First-principles data

An As-for-S substitution (AsS) in tetragonal ZrOS in P4/nmm (substituted fraction x = 1/8) was studied in r2SCAN meta-GGA, where its lattice parameter a equals 3.611 angstrom, its unit cell dimension c equals 6.413 angstrom, its mean dopant-site bond length (CN = 13) equals 2.955 angstrom and its volumetric strain based on volume per atom equals 1.145 %.
Ga substituting for Si (site 4 of 4) in SnSi2Ge3 in P1 (1 in 12) was studied in DFT (PBEsol), where its lattice parameter a equals 4.034 angstrom, its b-axis lattice constant equals 8.128 angstrom, its unit cell dimension c equals 9.085 angstrom, its mean dopant-site bond length (CN = 4) equals 2.474 angstrom and its volumetric strain based on volume per atom equals 0.129 %.
Mo3ReS7Te in P3m1 was studied in r2SCAN+rVV10, where its lattice parameter a equals 3.185 angstrom and its unit cell dimension c equals 25.49 angstrom.
SnSiO4 in P-42_1m was studied in DFT (PBE), where its lattice parameter a equals 4.525 angstrom and its unit cell dimension c equals 5.975 angstrom.
An As-for-P substitution (AsP) in HfTiSbP in P6_3mc (substituted fraction x = 1/8) was studied in DFT (PBE), where its lattice parameter a equals 3.741 angstrom, its unit cell dimension c equals 12.92 angstrom, its mean dopant-site bond length (CN = 6) equals 2.605 angstrom and its volumetric strain based on volume per atom equals 0.750 %.
Within DFT (PBEsol), a 2D sheet of MoS2 is found to have a lattice parameter a of 3.140 angstrom and a thickness excluding van der Waals radii of 3.120 angstrom.
Within DFT (PBE), BaSrZr2O6 in I-42m is found to have a lattice parameter a of 5.896 angstrom and a unit cell dimension c of 8.460 angstrom.
Within DFT (PBE), a 2D sheet of TiSnS2Se2 is found to have a lattice parameter a of 3.579 angstrom, a b-axis lattice constant of 6.497 angstrom, a nearest-neighbor distance averaged over all atoms of 2.518 angstrom, a thickness excluding van der Waals radii of 3.131 angstrom and an average distance between S and its 2 nearest neighbours of 2.457 angstrom.
Within DFT (PBEsol), GaAl2PAs2 in P3m1 is found to have a lattice parameter a of 3.964 angstrom and a unit cell dimension c of 9.698 angstrom.
Within DFT (PBEsol), an Al-for-Pb substitution (AlPb) in PbFe2SnO6 in R3 (substituted fraction x = 1/4) is found to have a lattice parameter a of 5.334 angstrom, a unit cell dimension c of 13.93 angstrom, a mean dopant-site bond length (CN = 6) of 2.019 angstrom and a volumetric strain based on volume per atom of -3.084 %.
InAlN2 in P3m1 was studied in r2SCAN meta-GGA, where its lattice parameter a equals 3.314 angstrom and its unit cell dimension c equals 16.33 angstrom.
Within DFT (PBE), IrCoGeSi in P2_1 is found to have a lattice parameter a of 4.638 angstrom, a b-axis lattice constant of 4.780 angstrom, a unit cell dimension c of 4.794 angstrom, a density of 11.00 g/cc, a nearest-neighbor distance averaged over all atoms of 2.345 angstrom and a conventional unit-cell parameter β of 91.28 °.
Nb2RhGa in Pmmm was studied in DFT (PBEsol), where its lattice parameter a equals 2.820 angstrom, its b-axis lattice constant equals 4.075 angstrom, its unit cell dimension c equals 5.411 angstrom, its density equals 9.574 g/cc, its nearest-neighbor distance averaged over all atoms equals 2.688 angstrom and its shortest interatomic distance equals 2.671 angstrom.
Within DFT (PBEsol), Na3BiO4 in Cmmm (-0.8% biaxial strain in the (001) plane, indexed on the ordered cell) is found to have a lattice parameter a of 6.659 angstrom, a b-axis lattice constant of 9.331 angstrom and a unit cell dimension c of 3.320 angstrom.
P substituting for Se (next to 3 Pt) in SnPtSe4 in P-3m1 (25% P) was studied in PBE+D3(BJ), where its lattice parameter a equals 3.808 angstrom, its unit cell dimension c equals 10.16 angstrom, its mean dopant-site bond length (CN = 3) equals 2.399 angstrom and its volumetric strain based on volume per atom equals -5.654 %.
Within DFT (PBE), rhombohedral GeTe is found to have a lattice parameter a of 4.220 angstrom and a unit cell dimension c of 10.87 angstrom. Experiment gives GeTe (R3m) a = 4.156, c = 10.663 Å (rhombohedral, hexagonal axes).
Within r2SCAN meta-GGA, an O-for-F substitution (OF) in matlockite-type BaFCl (25% O-doped) is found to have a lattice parameter a of 4.461 angstrom, a unit cell dimension c of 7.115 angstrom, a mean dopant-site bond length (CN = 4) of 2.677 angstrom and a volumetric strain based on volume per atom of 1.154 %.
Within DFT (PBEsol), a Zn-for-Al substitution (ZnAl) in ScAlIn2O6 in R3 (substituted fraction x = 1/4) is found to have a lattice parameter a of 5.309 angstrom, a unit cell dimension c of 14.08 angstrom, a mean dopant-site bond length (CN = 6) of 2.078 angstrom and a volumetric strain based on volume per atom of 1.337 %.
Within DFT (PBEsol), InAl2As3 in I-4m2 is found to have a lattice parameter a of 4.110 angstrom, a unit cell dimension c of 17.45 angstrom, a density of 4.436 g/cc, a nearest-neighbor distance averaged over all atoms of 2.493 angstrom and an average distance between In and its 4 nearest neighbours of 2.609 angstrom.
Sc3InAlN5 in Imm2 was studied in DFT (PBE), where its lattice parameter a equals 3.167 angstrom, its b-axis lattice constant equals 4.522 angstrom, its unit cell dimension c equals 15.76 angstrom, its density equals 5.102 g/cc, its nearest-neighbor distance averaged over all atoms equals 2.182 angstrom and its shortest interatomic distance equals 2.133 angstrom.
A Ti-for-Bi substitution (TiBi) (site 1 of 3) in Bi3SbSe3Te3 in P1 (substituted fraction x = 1/9) was studied in r2SCAN+D3(BJ), where its lattice parameter a equals 4.216 angstrom, its b-axis lattice constant equals 7.291 angstrom, its unit cell dimension c equals 10.38 angstrom, its mean dopant-site bond length (CN = 6) equals 2.784 angstrom and its volumetric strain based on volume per atom equals -1.802 %.
Al substituting for Si (site 3 of 15) in GeSi15 in Cm (1 in 45) was studied in r2SCAN meta-GGA, where its lattice parameter a equals 17.70 angstrom, its b-axis lattice constant equals 3.855 angstrom, its unit cell dimension c equals 12.72 angstrom, its mean dopant-site bond length (CN = 4) equals 2.458 angstrom and its volumetric strain based on volume per atom equals 0.543 %.
Bi8TeSe3 in P3m1 was studied in PBE+D3(BJ), where its lattice parameter a equals 4.211 angstrom and its unit cell dimension c equals 24.25 angstrom.
Within DFT (PBEsol), a Cu-for-Ca substitution (CuCa) in calcite (CaCO3) (25% Cu-doped) is found to have a lattice parameter a of 4.988 angstrom, a unit cell dimension c of 16.50 angstrom, a mean dopant-site bond length (CN = 6) of 2.144 angstrom and a volumetric strain based on volume per atom of -6.095 %.
Within DFT (PBEsol), a Ga-for-Si substitution (GaSi) (site 5 of 5) in Ti8Si7Ge in P2/m (substituted fraction x = 1/14) is found to have a lattice parameter a of 7.594 angstrom, a b-axis lattice constant of 3.637 angstrom, a unit cell dimension c of 8.311 angstrom, a mean dopant-site bond length (CN = 12) of 2.738 angstrom and a volumetric strain based on volume per atom of 0.222 %.
Ti3W3Al2C4 in P-3m1 was studied in DFT (PBE), where its lattice parameter a equals 3.027 angstrom and its unit cell dimension c equals 18.75 angstrom.
Within DFT (PBEsol), a 2D sheet of SnSSe is found to have a lattice parameter a of 3.720 angstrom, a nearest-neighbor distance averaged over all atoms of 2.623 angstrom, a thickness excluding van der Waals radii of 3.061 angstrom and an average distance between Se and its 3 nearest neighbours of 2.682 angstrom.
A Ga-for-Si substitution (GaSi) in HfSiO4 in F-43m (substituted fraction x = 1/4) was studied in DFT (PBEsol), where its lattice parameter a equals 8.310 angstrom, its mean dopant-site bond length (CN = 4) equals 1.815 angstrom and its volumetric strain based on volume per atom equals 4.261 %.
Within DFT (PBEsol), In2PSb in P-4m2 is found to have a lattice parameter a of 4.376 angstrom, a unit cell dimension c of 6.223 angstrom, a density of 5.328 g/cc, a nearest-neighbor distance averaged over all atoms of 2.642 angstrom and an average distance between In and its 4 nearest neighbours of 2.688 angstrom.
Zr2SeTe3 in P3m1 (at a (0001) biaxial strain of -0.5%) was studied in rev-vdW-DF2, where its lattice parameter a equals 3.834 angstrom and its unit cell dimension c equals 13.62 angstrom.
Within DFT (PBEsol), a Pb-for-Sc substitution (PbSc) (site 2 of 2) in Sc2GaAlN4 in I-4 (10% Pb-doped) is found to have a lattice parameter a of 4.715 angstrom, a unit cell dimension c of 9.143 angstrom, a mean dopant-site bond length (CN = 4) of 2.308 angstrom and a volumetric strain based on volume per atom of 1.526 %.
TaMoS4 in P-6m2 was studied in PBE+D3(BJ), where its lattice parameter a equals 3.229 angstrom and its unit cell dimension c equals 11.99 angstrom.